1. MgCd2Hg4Te7 (P1), Ag substituting for Hg (site 2 of 4), 1 in 8: DFT (PBEsol) ΔE_sub 0.56 eV
2. tetragonal Fe4Al3B2 (P4/mmm, no. 123), substitutional Co impurity at the Fe site (14-fold site), substitution level 1/16: BEEF-vdW (remark: doubtful: it includes the strain energy of another functional's geometry) ΔE_sub -0.32 eV
3. trigonal K3NaMo2O8 (P-3m1, no. 164), substitutional N impurity at the O site (3-fold site), substitution level 1/24: MS-PBEl M_tot per cell 1 Bohr magnetons, largest local magnetic moment (spin contribution) 0.523 Bohr magnetons
4. triclinic Ta3Nb2TiC6 (P1, no. 1), neutral vacant C site (site 3 of 6), 24-site supercell, all Δμ = 0 relative to the elemental phases: MACE-MPA-0 (machine-learned potential) energy of formation 0.52 eV
5. cubic ordered Zr3In0.5Al0.5 (Pm-3, no. 200): hybrid DFT (HSE06) average DOS within approximately ±0.4 eV of the Fermi level 0.897 states/eV per atom
6. InSe2, neutral Se on the In site in a sheet, in the indium-rich limit, using a cell of 24 atoms: hybrid DFT (HSE06) (remark: doubtful: it includes the strain energy of another functional's geometry) energy of formation 3.73 eV
7. orthorhombic WHg2TlF6(010) slab (Immm, no. 71), 7.8 Å thick: hybrid DFT (HSE06) electron work function 3.98 eV
8. orthorhombic ordered Sn0.75Ge0.25Se (Cmc21, no. 36): DFT (LDA) hole eff. mass (directional harmonic avg.) 0.361 m₀
9. orthorhombic TiVO4 (Pca21, no. 29): optPBE-vdW largest local magnetic moment (spin contribution) 0.946 Bohr magnetons
10. orthorhombic Ca2Ga2O5 (Ima2, no. 46): HSEsol computed max. energy gap near E_F 4.106 eV, computed HOMO-LUMO energy gap ΔE_HL 4.106 eV
11. tetragonal KNaLaNbO5(100) slab (P4/nmm, no. 129), 8.6 Å thick: r2SCAN+rVV10 E_vac − E_VBM 4.70 eV
12. hexagonal YTlSSe (P63mc, no. 186), substitutional P impurity at the Se site, substitution level 1/8: DFT (LDA) (remark: doubtful: it includes the strain energy of another functional's geometry) ΔE_sub 2.33 eV
13. HfTa2Al2 (P4/mbm), (100) surface, 10.7 Å film: hybrid DFT (HSE06) (remark: doubtful: it includes the strain energy of another functional's geometry) specific surface energy 2.76 J m-2
14. hexagonal Ti3SiGe2 (P63/mmc, no. 194), neutral vacant Ti site (next to 6 Ge), 36-site supercell, all Δμ = 0 relative to the elemental phases: DFT (PBEsol) energy of formation 3.02 eV
15. rhombohedral Ca6SiGeN6 (R3, no. 146): DFT (r2SCAN) computed E_g 0.77 eV
16. LiBeN (P21/c), (001) surface, 9.4 Å film: HISS computed E_g 3.13 eV
17. monoclinic FrRbO4 (C2/m, no. 12), substitutional F impurity at the O site (site 1 of 2), substitution level 1/16: DFT (r2SCAN) average DOS within approximately ±0.4 eV of the Fermi level 1.274 states/eV per atom
18. monoclinic ordered Si0.5Ge8.5C (Pm, no. 6), two solute atoms far from each other: PET-OMat-S (machine-learned potential) pair association energy (negative favors association) 0.001 eV
19. tetragonal LaMo23Ir8 (I-4m2, no. 119): HSE12s (remark: doubtful: the cell's symmetry or starting geometry may have kept it from a lower structure) average DOS within approximately ±0.4 eV of the Fermi level 0.912 states/eV per atom
20. rhombohedral Cr2CoGaO6 (R3, no. 146), substitutional Cd impurity at the Co site, substitution level 1/4: hybrid DFT (HSE06) (remark: doubtful) computed max. energy gap near E_F 1.215 eV
21. cubic Fr2ScAgCl6(110) slab (Fm-3m, no. 225), 14.7 Å thick: HISS+SOC computed minimum direct energy gap 5.474 eV
22. monoclinic Ru2Rh3Pt4(100) slab (C2/m, no. 12), 10.9 Å thick: optB88-vdW average DOS within approximately ±0.2 eV of the Fermi level 1.489 states/eV per atom
23. TaMnNiRh5 (Pmmm): DFT (PBEsol) magnetic moment per atom 0.39 Bohr magnetons per atom
24. Al4PAsSb2 (R3m), Ge substituting for Al (next to 1 As and 3 P), 1 in 16: r2SCAN+rVV10 (remark: doubtful: the moment doesn't fit the electron count, so bands are partly filled on this k-mesh) M_tot per cell 0.556 Bohr magnetons, largest local magnetic moment (spin contribution) 0.093 Bohr magnetons
25. triclinic K2Cd3SnP4 (P1, no. 1), neutral Cu in an interstitial position, 30-site supercell, all Δμ = 0 relative to the elemental phases: r2SCAN+rVV10 energy of formation 1.03 eV
26. rhombohedral Al5P3AsSb (R3m, no. 160): MACE-MPA-0 (machine-learned potential) (remark: without LO-TO splitting) highest-frequency Γ mode without LO–TO splitting 440 cm⁻¹
27. monoclinic Y3Zn11 (C2/m, no. 12): DFT (PBEsol) average DOS within approximately ±0.4 eV of the Fermi level 0.462 states/eV per atom
28. trigonal SrBeAsH (P3m1, no. 156), neutral H self-interstitial, supercell size: 36 atoms: DFT (PBEsol) (remark: doubtful) M_tot per cell 0.481 Bohr magnetons, largest local magnetic moment (spin contribution) 0.069 Bohr magnetons
29. tetragonal ScRhAu2 (P4/mmm, no. 123), substitutional W impurity at the Sc site, substitution level 1/8: DFT (r2SCAN) average DOS within approximately ±0.4 eV of the Fermi level 0.414 states/eV per atom
30. orthorhombic La2GaAl4Si (Amm2, no. 38): optB88-vdW (remark: doubtful: it includes the strain energy of another functional's geometry) ΔE_f -0.50 eV/atom
31. rhombohedral MgCd3STe3(11-20) slab (R3m, no. 160), 4.5 Å thick: DFT (LDA) conduction band minimum below the vacuum level 3.44 eV
32. monoclinic In2B4SbAs5 (Cm, no. 8): BEEF-vdW (remark: doubtful: it includes the strain energy of another functional's geometry) ΔE_f 0.22 eV/atom